DFT results

Compound; Space group; Method; Result
Er₅O₄(SeO₃)₂Cl₃; C2/m; r2SCAN; "minimum Se–O interatomic distance 1.65 Å; minimum Er–O interatomic distance 2.15 Å; minimum Er–Cl interatomic distance 2.78 Å"
LiCoAs; P4/nmm; r2SCAN; "Drude plasma frequency 3.16 eV; v_F,rms 3.20 ×10⁵ m/s; ρ·λ 17.1 ×10⁻¹⁶ Ω m²; ω_p,min 2.06 eV; maximum plasma frequency 3.59 eV; ρ × λ (best axis) 13.1 ×10⁻¹⁶ Ω m²"
Sr₂In₃Ge₂; C2/m; r2SCAN; V/N 26.9 Å³/atom
NaO2; Pbca; r2SCAN; "normalized volume derivative of the magnetic moment, (V/M)(dM/dV) 0.06; modulus of hydrostatic compression 36.3 GPa"
Bi₂ZnTiO₆; I4mm; r²SCAN shifted to the HSE06 gap; "refractive index perpendicular to the c axis at 589 nm 2.47; RI at 589 nm (along c) 2.33"
Ta₃AsS₃; P6₃/m; r2SCAN; Fermi-level density of states g(E_F) in the presence of SOC 0.38 per eV per atom
Ac₄IrBr₅; Immm; r²SCAN+rVV10; "real permittivity ε′ at 633 nm 5.0; imaginary part of the dielectric constant at a wavelength of 633 nm 2.9"
LiAg₅Br₈; I4̄; r²SCAN+rVV10; ΔH_f -0.56 eV per atom
ScPdIn₂; I4/mmm; r2SCAN; "absorption cross section per unit volume of a small sphere in water from 400 to 700 nm 16 μm²/μm³; absorption cross section per unit volume of a small sphere in water from 700 to 1350 nm 4.4 μm²/μm³"
C12H10CuN2O6; Cc; HSE06; calculated minimum vertical gap between the valence and conduction bands 2.64 eV
KCaPrCl₆; P3̄1c; r²SCAN+rVV10; "n(K 3p) per atom summed over filled states 6.0; occupied K 3p band centre relative to the VBM -10.77 eV; n(Pr 5d) per atom summed over filled states 1.6; n(Cl 3p) per atom summed over filled states 5.6; occupied Cl 3p band centre relative to the VBM -0.91 eV"
LaMg₃Co; P2₁/m; r2SCAN; "minimum La–Co interatomic distance 2.28 Å; minimum Mg–Co interatomic distance 2.70 Å"